Computed values

Task: estimate the r²SCAN+rVV10 result for the (100) facet of LaBSe₃ in Pna2₁ (another cut).
Answer: surface energy 0.90 J/m²

Q: What does r²SCAN+rVV10 give for the (112) facet of LaRhP (lanthanum rhodium phosphide) in I4₁md?
A: The surface energy is 1.32 J/m².

Q: What does r²SCAN give for the (202̄1) facet of Sc-Pt-Sn compound ScPtSn in P6̄2m?
A: The surface energy is 1.24 J/m².

Task: estimate the PBE result for the (001) facet of RuLaPO in P4/nmm.
Answer: surface energy 1.10 J/m²